At the DFT (PBEsol) level, gallium arsenide (space group P6_3/mmc) shows a density of 6.328 g/cm³, a mean distance to the nearest neighbour of 2.669 Å, a lattice constant a of 3.710 Å, a lattice constant c of 6.368 Å and a shortest distance from Ga to another atom of 2.669 Å. Experimentally, GaAs (zincblende, F-43m) has a density of 5.32 g/cm³ (300 K). At the DFT (PBEsol) level, KLaTi2O6 (space group Pmm2) shows a density of 5.208 g/cm³, a mean distance to the nearest neighbour of 2.087 Å, a lattice constant a of 3.886 Å, a lattice constant b of 7.804 Å, a lattice constant c of 3.887 Å and a mean distance from the Ti site to its 6 nearest neighbours of 1.954 Å. According to r2SCAN meta-GGA, Cs2Se (space group Pnma) (started as P21/c) has a density of 4.247 g/cm³, a mean distance to the nearest neighbour of 3.578 Å, a lattice constant a of 8.918 Å, a lattice constant b of 5.560 Å, a lattice constant c of 10.88 Å and a shortest distance from Cs to another atom of 3.535 Å. Measurements on Cs2Se (phase not stated) find a density of 4.39 g/cm³ (pycnometric). At the DFT (PBEsol) level, TiHfC2 (space group P-6m2) shows a density of 9.476 g/cm³, a mean distance to the nearest neighbour of 2.171 Å, a lattice constant a of 3.245 Å, a lattice constant c of 4.812 Å and a mean distance from the C site to its 12 nearest neighbours of 2.598 Å. According to DFT (PBE), nickel stannate (space group R-3) has a density of 6.509 g/cm³, a mean distance to the nearest neighbour of 2.067 Å, a lattice constant a of 5.318 Å, a lattice constant c of 14.09 Å and a mean distance from the Sn site to its 6 nearest neighbours of 2.119 Å. At the DFT (PBEsol) level, Cu6P3As (space group R-3m) shows a density of 5.919 g/cm³, a mean distance to the nearest neighbour of 2.300 Å, a lattice constant a of 7.640 Å, a lattice constant c of 9.143 Å and a mean distance from the Cu site to its 8 nearest neighbours of 2.502 Å. According to DFT (PBEsol), ZrNi2GeN4 (space group Cm) has a density of 4.636 g/cm³, a mean distance to the nearest neighbour of 1.857 Å, a lattice constant a of 10.03 Å, a lattice constant b of 5.128 Å, a lattice constant c of 5.580 Å and a β of the conventional cell of 122.7 °. At the DFT (PBE) level, BaTaO3 (space group Pm-3m) shows a density of 8.710 g/cm³, a mean distance to the nearest neighbour of 2.230 Å, a lattice constant a of 4.118 Å and a mean distance from the Ta site to its 6 nearest neighbours of 2.059 Å. According to DFT (PBE), lead sulfate (space group Pmn2_1) has a density of 5.348 g/cm³, a mean distance to the nearest neighbour of 1.661 Å, a lattice constant a of 7.421 Å, a lattice constant b of 5.034 Å, a lattice constant c of 5.041 Å and a mean distance from the Pb site to its 6 nearest neighbours of 2.649 Å. When PbSO4 (Pnma) is measured, the density is 6.2 g/cm³ (298 K). At the DFT (PBEsol) level, CuPdCoFe (space group Pmmm) shows a density of 9.786 g/cm³, a mean distance to the nearest neighbour of 2.519 Å, a lattice constant a of 3.486 Å, a lattice constant b of 3.636 Å, a lattice constant c of 3.812 Å and a mean distance from the Cu site to its 12 nearest neighbours of 2.578 Å. According to DFT (PBEsol), CrTlS2 (space group R-3m) (remark: not the ground state) has a density of 6.347 g/cm³, a mean distance to the nearest neighbour of 2.500 Å, a lattice constant a of 3.360 Å, a lattice constant c of 25.73 Å and a mean distance from the Tl site to its 2 nearest neighbours of 2.981 Å. According to DFT (PBEsol), AlScN2 (space group P3m1) has a density of 3.382 g/cm³, a mean distance to the nearest neighbour of 1.952 Å, a lattice constant a of 3.305 Å, a lattice constant c of 10.38 Å and a mean distance from the Sc site to its 4 nearest neighbours of 2.051 Å. According to r2SCAN meta-GGA, chalcopyrite silver gallium sulfide (space group I-42d) has a density of 4.670 g/cm³, a mean distance to the nearest neighbour of 2.353 Å, a lattice constant a of 5.749 Å, a lattice constant c of 10.40 Å and a shortest distance from Ag to another atom of 2.552 Å. Measurements on AgGaS2 (I-42d) find a density of 4.72 g/cm³ (chalcopyrite, X-ray) and a = 5.755 Å. At the r2SCAN meta-GGA level, AlCdS2Cl (space group P2/m) shows a density of 3.464 g/cm³, a mean distance to the nearest neighbour of 2.444 Å, a lattice constant a of 4.332 Å, a lattice constant b of 3.450 Å, a lattice constant c of 7.794 Å and a β of the conventional cell of 100.5 °. At the DFT (PBE) level, InGa5Al2As8 (space group Cm) shows a density of 4.750 g/cm³, a mean distance to the nearest neighbour of 2.494 Å, a lattice constant a of 27.87 Å, a lattice constant b of 4.092 Å, a lattice constant c of 7.079 Å and a β of the conventional cell of 104.7 °. At the PBE+D3(BJ) level, 1T-SnSSe shows a density of 5.292 g/cm³, a mean distance to the nearest neighbour of 2.643 Å, a lattice constant a of 3.753 Å, a lattice constant c of 5.909 Å and a mean distance from the Sn site to its 6 nearest neighbours of 2.657 Å. According to DFT (PBEsol), Ga3As2Sb (space group Imm2) (remark: doubtful) has a density of 5.425 g/cm³. According to r2SCAN meta-GGA, PbNbSrBaO6 (space group Pmmm) has a density of 6.701 g/cm³, a mean distance to the nearest neighbour of 2.204 Å, a lattice constant a of 4.192 Å, a lattice constant b of 6.005 Å, a lattice constant c of 6.114 Å and a mean distance from the Pb site to its 6 nearest neighbours of 2.253 Å. According to DFT (PBE), Ge5Sn (space group I-4m2) has a density of 5.150 g/cm³, a mean distance to the nearest neighbour of 2.542 Å, a lattice constant a of 4.179 Å, a lattice constant c of 17.79 Å and a mean distance from the Sn site to its 4 nearest neighbours of 2.643 Å. According to DFT (PBE), SrBaAs (space group I4/mmm) has a density of 4.634 g/cm³, a mean distance to the nearest neighbour of 3.224 Å, a lattice constant a of 4.956 Å, a lattice constant c of 17.50 Å and a mean distance from the Sr site to its first shell of neighbours of 3.107 Å. According to DFT (PBE), Sn2SSe (space group Pmm2) has a density of 5.402 g/cm³, a mean distance to the nearest neighbour of 2.848 Å, a lattice constant a of 4.186 Å, a lattice constant b of 5.962 Å, a lattice constant c of 4.292 Å and a mean distance from the Sn site to its 6 nearest neighbours of 2.998 Å. According to DFT (PBEsol), Al4As3N (space group P-43m) has a density of 3.813 g/cm³, a mean distance to the nearest neighbour of 2.161 Å, a lattice constant a of 5.325 Å and a mean distance from the Al site to its first shell of neighbours of 2.003 Å. According to PBE+D3(BJ), TaBiS4 (space group P-6m2) has a density of 6.733 g/cm³, a mean distance to the nearest neighbour of 2.613 Å, a lattice constant a of 3.459 Å, a lattice constant c of 12.33 Å and a mean distance from the Ta site to its 6 nearest neighbours of 2.509 Å. According to DFT (PBEsol), BAl3Sb4 (space group Pmm2) has a density of 4.766 g/cm³, a mean distance to the nearest neighbour of 2.542 Å, a lattice constant a of 3.929 Å, a lattice constant b of 5.365 Å, a lattice constant c of 9.566 Å and a mean distance from the B site to its 5 nearest neighbours of 2.461 Å.